Simulation summary

Q: What does DFT-PBE give for InBAsP (Pmm2)?
A: The B0 is 80 GPa.

Task: estimate the DFT (LDA) result for InCu2 (P-3m1) (on the lattice of AgCu2).
Answer: density of states within about 0.2 eV of the Fermi energy 0.297 states/eV per atom

Q: What does DFT-PBEsol give for trigonal N4 Nb2 Ta1 Ti1 (P3m1) ((0001)-plane biaxial strain: +3%)?
A: The density of states within about 0.2 eV of the Fermi energy is 0.333 states/eV per atom, the energy difference ΔE with respect to the unstrained lattice is 39.78 meV/atom and the direction-averaged in-plane stress σip (positive for tension) is 19.85 GPa.

Task: estimate the DFT-PBE result for monoclinic S1 Se1 Sn4 Te2 (Pm).
Answer: conduction-band effective mass 0.16 m₀